Calculated properties

* V₁₆InMg₃₀CuO₇₂ (space group P3, No. 143): r2SCAN meta-GGA formation energy -2.72 eV/atom
* GaIr₂Ta₂As (space group I-42d, No. 122): r2SCAN meta-GGA formation energy -0.68 eV/atom